First-principles data

MoCl4 on the (110) surface of molybdenum precovered with 6.2 oxygen atoms per nm², 1.12 nm² cell
functional: rev-vdW-DF2
remark: the layer rearranges into a higher form than its reference, and a lower one may exist; it may split as it lands
shortest molybdenum-molybdenum bond from adsorbate to surface: 2.55 Å
minimum bond length from adsorbed-species chlorine to surface molybdenum: 2.48 Å
longest Mo–Cl bond in the adsorbed species: 2.53 Å